CuPt-type InAlP2(11-20) surface, 6.1 Å film; DFT-PBE; ionization energy: 5.5 eV
MgTiO3, (0001) surface slab, about 9 Å thick, with Sr for the outermost Mg; DFT-PBEsol; ionization energy: 3.2 eV
HfZrO4, (001) film, about 7 Å thick ({100} on the underlying tetragonal axes); hybrid DFT (HSE06); ionization energy: 6.9 eV
2H-WTe2, 2D sheet, 4 layers; DFT-PBE; ionization energy: 4.6 eV
GaTe, 2D sheet; DFT-PBEsol; ionization energy: 5.4 eV
InGaSe2, 2D sheet; revPBE (remark: doubtful); ionization energy: 5.8 eV
Mg2ZnO3(10-10) surface (P-3m1), 10.4 Å film; TPSS; ionization energy: 3.9 eV
massicot (PbO), 2D sheet, 3 layers; r2SCAN+D3(BJ); ionization energy: 4.9 eV
K3P(0001) surface (P6_3/mmc), 10.1 Å film; hybrid DFT (HSE06); ionization energy: 2.4 eV
BaCa2F6 (P-3m1), (10-10) surface, 10.5 Å film; HSE06@PBE; ionization energy: 8.7 eV
low cristobalite (SiO2), (001)-oriented surface, 7.0 Å film; DFT-PBE; ionization energy: 8.0 eV [experiment: SiO2 (amorphous): ionisation energy 9.4 eV]
CdZnTe2 (I-42d), (110) surface, 8.9 Å film; DFT-PBEsol; ionization energy: 5.2 eV
β-HgS(110) surface (F-43m), 10.4 Å film; WC; ionization energy: 5.3 eV [experiment: HgS (phase not stated): ionisation energy 5.9 eV (photoelectric threshold)]
In2PSb(11-20) surface (P3m1), 8.7 Å film; RPBE; ionization energy: 4.7 eV
KNaGe7 (P3m1), (11-20) surface, 9.4 Å film; DFT-PBE; ionization energy: 2.9 eV
PbSnI2Br2, sheet; HSEsol; ionization energy: 6.8 eV
InGa3AlAs5(010) surface (Cm), 6.2 Å film; DFT-PBE; ionization energy: 5.1 eV
HfSe2, 2D sheet, under +1% of biaxial strain in its plane; DFT-PBE; ionization energy: 5.6 eV
MgZnO2(010) surface (Cm), 4.9 Å film; HSE06@PBE; ionization energy: 7.1 eV
β-Si3N4(0001) surface (P6_3/m), 7.3 Å film; PBE+D3(BJ); ionization energy: 5.8 eV
CdO (F-43m), (110) surface, 5.4 Å film; DFT-PBE; ionization energy: 5.5 eV
CrTaO4(110) surface (I4_1md), 9.3 Å film; r2SCAN+rVV10; ionization energy: 6.8 eV
Ti3SnS8 (P-3m1), sheet, 1 layer; r2SCAN+rVV10; ionization energy: 6.3 eV
alumotantite (AlTaO4), (010)-oriented surface, 5.6 Å film; DFT (r2SCAN); ionization energy: 7.8 eV